DFT results

LaY5Ir2O14 (C2/m, no. 12); PBEsol (remark: doubtful: the cell and its end members may not have kept one structure); alloy formation enthalpy from the Cmcm parent compounds La3IrO7 and Y3IrO7 -14.81 meV atom⁻¹